r2SCAN+rVV10 predicts that Rb2MoSe4 in Pnma has a bulk elastic modulus of 18 GPa.
PBE predicts that hexagonal Hf₂WOs₃ in P6₃/mmc has a bulk elastic modulus of 257 GPa.
Measurements on BeF2 (amorphous) find a bulk modulus of 19 GPa (adiabatic). r2SCAN predicts that tetragonal beryllium fluoride (BeF₂) in I4̄2d has a bulk elastic modulus of 12 GPa.
PBE gives LuPt2B in P6222 a bulk elastic modulus of 168 GPa.
Experimentally, LiF (Fm-3m) has a bulk modulus of 70 GPa (300 K). PBE predicts that griceite (lithium fluoride) has a bulk elastic modulus of 67 GPa.
r2SCAN gives ScTi2CuB5 in P-3m1 a bulk elastic modulus of 191 GPa.
r2SCAN gives EuGaGe in P63/mmc a bulk elastic modulus of 56 GPa.
r2SCAN gives orthorhombic TaVP in Pnma a bulk elastic modulus of 241 GPa.
PBE gives hexagonal Tb₂HfB₆ in P6/mmm a bulk elastic modulus of 188 GPa.
r2SCAN+rVV10 predicts that BaIrP in P213 has a bulk elastic modulus of 105 GPa.
r2SCAN gives tetragonal NaReGe₄ in I4/mcm a bulk elastic modulus of 55 GPa.
r2SCAN gives tetragonal Rh₂VGe in I4/mmm a bulk elastic modulus of 223 GPa.
r2SCAN predicts that cubic MnBe₄Al in F4̄3m has a bulk elastic modulus of 123 GPa.
r2SCAN gives L12 La₃In in Pm3̄m a bulk elastic modulus of 36 GPa.
PBE predicts that hexagonal CeZrCSe in P6₃mc has a bulk elastic modulus of 118 GPa.
r2SCAN predicts that monoclinic sodium antimonite (NaSbO₂) in C2/c has a bulk elastic modulus of 37 GPa.